[r2SCAN] tetragonal MoCu8 (space group I4/mmm): crystal density = 9.187 g cm⁻³, average distance from each atom to its closest neighbor = 2.475 Å, lattice parameter along the a axis = 9.174 Å, lattice constant c = 2.596 Å, average of the 12 shortest interatomic distances from the Cu site = 2.611 Å
[PBEsol] tetragonal Co2RuNi2Al5 (space group P4mm): crystal density = 6.584 g cm⁻³, average distance from each atom to its closest neighbor = 2.480 Å, lattice parameter along the a axis = 2.911 Å, lattice constant c = 14.02 Å, average of the 14 shortest interatomic distances from the Ru site = 2.690 Å
[r2SCAN] tetragonal PtPd6Hg (space group P4/mmm): crystal density = 13.73 g cm⁻³, average distance from each atom to its closest neighbor = 2.779 Å, lattice parameter along the a axis = 3.947 Å, lattice constant c = 8.030 Å, average of the 12 shortest interatomic distances from the Hg site = 2.834 Å
[r2SCAN] monoclinic indium monobismuthide (space group P2/m), P2/m order with 42% unlike pairs: crystal density = 8.910 g cm⁻³, average distance from each atom to its closest neighbor = 3.132 Å, lattice parameter along the a axis = 7.178 Å, length of lattice vector b = 5.588 Å, lattice constant c = 9.306 Å, lattice angle β of the conventional cell = 104.1 deg
[HSE06+D3] Bi4SeSTe4 (space group C2/m), C2/m order with 67% unlike pairs: crystal density = 7.454 g cm⁻³, average distance from each atom to its closest neighbor = 2.907 Å, lattice parameter along the a axis = 14.78 Å, length of lattice vector b = 8.554 Å, lattice constant c = 11.50 Å, lattice angle β of the conventional cell = 116.7 deg
[r2SCAN] hexagonal TaVIr6 (space group P-6m2): crystal density = 19.96 g cm⁻³, average distance from each atom to its closest neighbor = 2.706 Å, lattice parameter along the a axis = 5.498 Å, lattice constant c = 4.402 Å, average of the 12 shortest interatomic distances from the V site = 2.728 Å
[PBEsol] Fe6RuGe (space group P4/mmm): crystal density = 9.077 g cm⁻³, average distance from each atom to its closest neighbor = 2.472 Å, lattice parameter along the a axis = 4.033 Å, lattice constant c = 5.724 Å, average of the 8 shortest interatomic distances from the Ru site = 2.474 Å
[PBEsol] rhombohedral AlBN2 (space group R3m): crystal density = 3.333 g cm⁻³, average distance from each atom to its closest neighbor = 1.642 Å, lattice parameter along the a axis = 2.847 Å, lattice constant c = 14.01 Å, average of the 4 shortest interatomic distances from the Al site = 1.824 Å
[PBEsol] cubic Mn2Ir (space group Fd-3m): crystal density = 14.40 g cm⁻³, average distance from each atom to its closest neighbor = 2.442 Å, lattice parameter along the a axis = 6.532 Å, average of the 6 shortest interatomic distances from the Mn site = 2.310 Å
[r2SCAN] monoclinic Ta3SnO8 (space group P2): crystal density = 8.530 g cm⁻³, average distance from each atom to its closest neighbor = 1.974 Å, lattice parameter along the a axis = 4.912 Å, length of lattice vector b = 5.872 Å, lattice constant c = 5.331 Å, lattice angle β of the conventional cell = 91.49 deg
[PBEsol] monoclinic In2SSe2 (space group Cc): crystal density = 4.991 g cm⁻³, average distance from each atom to its closest neighbor = 2.492 Å, lattice parameter along the a axis = 12.05 Å, length of lattice vector b = 6.975 Å, lattice constant c = 7.792 Å, lattice angle β of the conventional cell = 121.5 deg
[r2SCAN+D3(BJ)] monoclinic C10Cl4N4S4 (space group P2_1/c): crystal density = 1.978 g cm⁻³, average distance from each atom to its closest neighbor = 1.470 Å, lattice parameter along the a axis = 6.910 Å, length of lattice vector b = 6.145 Å, lattice constant c = 17.80 Å, lattice angle β of the conventional cell = 97.71 deg
[rVV10] tetragonal W5Se2 (space group I4/mmm): crystal density = 14.11 g cm⁻³, average distance from each atom to its closest neighbor = 2.719 Å, lattice parameter along the a axis = 3.201 Å, lattice constant c = 24.74 Å, average first-shell bond length around the W site = 2.911 Å
[r2SCAN] Hf3ZrN2Te2 (space group P3m1): crystal density = 10.94 g cm⁻³, average distance from each atom to its closest neighbor = 2.456 Å, lattice parameter along the a axis = 3.517 Å, lattice constant c = 12.90 Å, average of the 6 shortest interatomic distances from the N site = 2.303 Å
[HSE06] orthorhombic CaZnO2 (space group Pmmn): crystal density = 4.850 g cm⁻³, average distance from each atom to its closest neighbor = 2.178 Å, lattice parameter along the a axis = 3.179 Å, length of lattice vector b = 4.671 Å, lattice constant c = 6.338 Å, average of the 6 shortest interatomic distances from the Zn site = 2.216 Å
[r2SCAN] trigonal AuPd5Sn6 (space group P-3m1): crystal density = 9.685 g cm⁻³, average distance from each atom to its closest neighbor = 2.750 Å, lattice parameter along the a axis = 4.114 Å, lattice constant c = 16.86 Å, average of the 8 shortest interatomic distances from the Pd site = 2.759 Å
[r2SCAN] tetragonal ordered TiGe0.5Si0.5O4 (space group I-4): crystal density = 4.887 g cm⁻³, average distance from each atom to its closest neighbor = 1.761 Å, lattice parameter along the a axis = 4.637 Å, lattice constant c = 10.25 Å, average of the 8 shortest interatomic distances from the Ti site = 2.107 Å
[PBEsol] tetragonal RuCrIr6 (space group P4/mmm) (remark: not the ground state): crystal density = 19.82 g cm⁻³, average distance from each atom to its closest neighbor = 2.675 Å, lattice parameter along the a axis = 3.796 Å, lattice constant c = 7.595 Å, average of the 12 shortest interatomic distances from the Cr site = 2.676 Å
[PBEsol] CrGeAl2 (space group I4/mmm): crystal density = 5.188 g cm⁻³, average distance from each atom to its closest neighbor = 2.653 Å, lattice parameter along the a axis = 3.752 Å, lattice constant c = 8.122 Å, average of the 12 shortest interatomic distances from the Ge site = 2.727 Å
[r2SCAN+rVV10] rhombohedral Sr2MnBr6 (space group R-3): crystal density = 4.098 g cm⁻³, average distance from each atom to its closest neighbor = 2.775 Å, lattice parameter along the a axis = 7.409 Å, lattice constant c = 18.15 Å, average of the 6 shortest interatomic distances from the Sr site = 3.068 Å
[PBEsol] Li3TaSe4 (space group I-42m): crystal density = 4.370 g cm⁻³, average distance from each atom to its closest neighbor = 2.459 Å, lattice parameter along the a axis = 5.884 Å, lattice constant c = 11.36 Å, average of the 4 shortest interatomic distances from the Li site = 2.563 Å
[PBEsol] monoclinic Co3PtAl2 (space group Cm): crystal density = 9.756 g cm⁻³, average distance from each atom to its closest neighbor = 2.446 Å, lattice parameter along the a axis = 10.61 Å, length of lattice vector b = 2.698 Å, lattice constant c = 5.172 Å, lattice angle β of the conventional cell = 101.7 deg
[r2SCAN] tetragonal MnNi2Ga3 (space group P4/mmm) (remark: not the ground state): crystal density = 8.371 g cm⁻³, average distance from each atom to its closest neighbor = 2.519 Å, lattice parameter along the a axis = 2.818 Å, lattice constant c = 9.532 Å, average first-shell bond length around the Ga site = 2.639 Å
[r2SCAN+D3(BJ)] monoclinic ordered GaInSe1.5Te1.5 (space group P2/m): crystal density = 6.107 g cm⁻³, average distance from each atom to its closest neighbor = 2.625 Å, lattice parameter along the a axis = 7.098 Å, length of lattice vector b = 3.892 Å, lattice constant c = 9.863 Å, lattice angle β of the conventional cell = 99.34 deg